{"formula": "α-titanium", "case": "(11-20) facet, film thickness 8.8 Å", "xc": "PBE", "remark": "doubtful", "average DOS within approximately ±0.2 eV of the Fermi level [states/eV per atom]": 1.105}
{"formula": "Pt4SSe7", "sg": "Pm", "case": "sheet, 2 layers", "xc": "vdW-DF-cx", "calculated energy gap [eV]": 0.23}
{"formula": "hcp rhodium metal", "case": "(0001) facet, film thickness 8.8 Å", "xc": "revPBE", "surface energy per unit area [J/m^2]": 1.97}
{"formula": "AgAlCo", "sg": "I4mm, No. 107", "case": "(100) facet, film thickness 4.4 Å", "xc": "MACE-MPA-0 (machine-learned potential)", "surface energy per unit area [J/m^2]": 1.51}
{"formula": "ordered Hf0.25Ti0.75O2", "sg": "P2, No. 3", "case": "Sn_Ti (site 2 of 3), 1 out of 6", "xc": "PBEsol", "energy of substitution [eV]": 4.22}
{"formula": "Ge3O8Ti", "sg": "C2/m, No. 12", "case": "N_O (site 2 of 3), N doping level: 6.25%", "xc": "PBEsol", "remark": "doubtful", "maximum spin magnetic moment on a single atom [μ_B]": 0.304}
{"formula": "N2NbZr", "sg": "P-6m2, No. 187", "case": "(11-20) facet, film thickness 9.1 Å", "xc": "PBEsol", "surface energy per unit area [J/m^2]": 2.69}
{"formula": "ullmannite-type PdSbSe", "case": "(001) facet, film thickness 12.6 Å", "xc": "PBE", "remark": "doubtful: it includes the strain energy of another functional's geometry", "surface energy per unit area [J/m^2]": 0.43}